Calculations on the (110) surface of Ti2Nb2CN3 in P4mm (4.3 Å film) with r2SCAN+rVV10 yield a DOS within ~0.2 eV of E_F of 0.584 states/eV per atom.
With HSE12s, we obtain for a slab cut parallel to the (010) plane of CaIr2B2 (approx. thickness 9 Å, Mg instead of the outermost Ca) a DOS within ~0.2 eV of E_F of 0.246 states/eV per atom.
Calculations on Pd5Ag in P4/mmm with r2SCAN+SOC yield a DOS within ~0.2 eV of E_F of 1.568 states/eV per atom.
With DFT-PBEsol, we obtain for MgTiTa in P4/nmm a DOS within ~0.2 eV of E_F of 0.941 states/eV per atom.
Calculations on the (1 0 0) surface plane of LaPdNiGe2 in P4/nmm (4.2 Å thick film) with optB86b-vdW yield a DOS within ~0.2 eV of E_F of 0.797 states/eV per atom.
With DFT (r2SCAN), we obtain for La2Au4Ag3 in Fmmm a DOS within ~0.2 eV of E_F of 0.499 states/eV per atom.
Calculations on Ca6PdBi2 in P-62m with DFT (LDA) yield a DOS within ~0.2 eV of E_F of 0.742 states/eV per atom.
With SG4, we obtain for the (1 0 0) surface plane of Mg6AgAl in I4/mmm (6.7 Å thick film) a DOS within ~0.2 eV of E_F of 0.464 states/eV per atom.
With r2SCAN+SOC, we obtain for the (1 0 0) surface plane of Ta3Si in I-4 (10.2 Å thick film) a DOS within ~0.2 eV of E_F of 0.689 states/eV per atom.
With DFT (r2SCAN), we obtain for the (11-20) surface plane of Y4C2Te in R-3m (5.5 Å thick film) a DOS within ~0.2 eV of E_F of 0.598 states/eV per atom.
Calculations on the (110) surface of Ta4Ru3Al in P4/mmm (8.5 Å film) with hybrid DFT (HSE06) (remark: doubtful) yield a DOS within ~0.2 eV of E_F of 0.360 states/eV per atom.
Calculations on the (010) surface of Fe2Co2Al7 in C2/m (3.7 Å film) with PBEsol+SOC yield a DOS within ~0.2 eV of E_F of 0.953 states/eV per atom, a highest spin magnetic moment among all atomic sites of 1.404 μB and a magnitude of the largest atomic orbital magnetic moment of 0.087 μB.
Calculations on the (10-10) surface plane of MgPtSn in P-62m (17.2 Å thick film) with MS-PBEl (remark: doubtful) yield a DOS within ~0.2 eV of E_F of 0.341 states/eV per atom.
With hybrid DFT (HSE06), we obtain for the (1 0 0) surface plane of TiNb7 in I4/mmm (11.5 Å thick film) a DOS within ~0.2 eV of E_F of 1.107 states/eV per atom.
Calculations on TaRh in P4/mmm with MVS yield a DOS within ~0.2 eV of E_F of 0.725 states/eV per atom and a mean magnitude of the group velocity on the Fermi surface of 6.367 10⁵ m/s.
Calculations on the (110) surface of Ti4NiZn in P4/mmm (8.4 Å film) with DFT-PBEsol yield a DOS within ~0.2 eV of E_F of 1.075 states/eV per atom, a spin polarization near the Fermi level of 7.59 % and a highest spin magnetic moment among all atomic sites of 0.773 μB.
Calculations on the (11-20) surface plane of TiPtGa in P6_3/mmc (6.5 Å thick film) with DFT-PBEsol yield a DOS within ~0.2 eV of E_F of 0.982 states/eV per atom.
Calculations on a slab cut parallel to the (100) plane of MnPd2Ga (~8 Å thick ({110} of the parent tetragonal lattice)) with DFT (LDA) (remark: doubtful) yield a DOS within ~0.2 eV of E_F of 0.602 states/eV per atom and a spin polarization near the Fermi level of -10.56 %.
With r2SCAN+SOC, we obtain for Sc4GaGeC2 in P-6m2 a DOS within ~0.2 eV of E_F of 0.316 states/eV per atom.
Calculations on the (010) surface of AgGeSiP3 in Cm (5.6 Å film) with WC yield a DOS within ~0.2 eV of E_F of 0.387 states/eV per atom.
With DFT-PBEsol, we obtain for the (11-20) surface plane of NbRuCo in P6_3/mmc (8.4 Å thick film) a DOS within ~0.2 eV of E_F of 0.796 states/eV per atom.
Calculations on Sc4ZrRu5 in P4/mmm with DFT-PBEsol yield a DOS within ~0.2 eV of E_F of 0.781 states/eV per atom.
With DFT-PBEsol, we obtain for the (10-11) surface plane of Y4Ir2Pd in R-3m (4.1 Å thick film) a DOS within ~0.2 eV of E_F of 0.751 states/eV per atom.
Calculations on the (1 0 0) surface plane of CaAu2In2 in I4/mmm (4.3 Å thick film) with HISS yield a DOS within ~0.2 eV of E_F of 0.524 states/eV per atom.
With DFT-PBEsol, we obtain for the (1 0 0) surface plane of ErAgTe2 in P-42_1m (3.5 Å thick film) (remark: doubtful) a DOS within ~0.2 eV of E_F of 1.764 states/eV per atom.
With v2-sregTM, we obtain for MgSn2 in C2/m a DOS within ~0.2 eV of E_F of 0.440 states/eV per atom.
With DFT (r2SCAN), we obtain for a slab cut parallel to the (10-10) plane of Sc3Ga (approx. thickness 11 Å, Ti instead of the outermost Sc) a DOS within ~0.2 eV of E_F of 0.674 states/eV per atom, a spin polarization near the Fermi level of 34.11 % and a highest spin magnetic moment among all atomic sites of 1.829 μB.
With mBEEF, we obtain for the (11-20) surface of TiS in P63/mmc (4.8 Å film) a DOS within ~0.2 eV of E_F of 0.822 states/eV per atom.
With PBEsol+D3(BJ), we obtain for the (1 0 0) surface plane of BaZnIn3 in I4mm (4.7 Å thick film) a DOS within ~0.2 eV of E_F of 0.589 states/eV per atom.
With DFT (r2SCAN), we obtain for the (1 1 1) surface plane of Mn3Rh in Pm-3m (8.2 Å thick film) a DOS within ~0.2 eV of E_F of 1.288 states/eV per atom.
Calculations on WPt8 in I4/mmm with DFT (r2SCAN) yield a DOS within ~0.2 eV of E_F of 0.864 states/eV per atom.
With DFT-PBEsol, we obtain for the (1 1 0) surface plane of Co2Pt2NiAl in P4mm (7.6 Å thick film) a DOS within ~0.2 eV of E_F of 1.184 states/eV per atom and a highest spin magnetic moment among all atomic sites of 2.039 μB.